Computed values

monoclinic HgSSeZn(010) (space group Pm) (18.1-Å-thick slab) was studied in HSE06, where its CBM depth below vacuum equals 4.41 eV.
The (10-10) surface of CdSn3Se4 (space group R-3m) (6.0 Å film) was studied in LDA, where its CBM depth below vacuum equals 4.85 eV.